| Compound | Symmetry | Functional | Mean distance between the tungsten site and the 6 closest atoms [Å] |
|---|---|---|---|
| Ta₂WCN₂ | Cm | r²SCAN | 2.204 |
| WSnPtS₆ | Cm | r2SCAN+rVV10 | 2.430 |
| SnW₂Se₆ | C2/m | rVV10 | 2.624 |
| Ta₃WAs₄ | C2 | r²SCAN | 2.593 |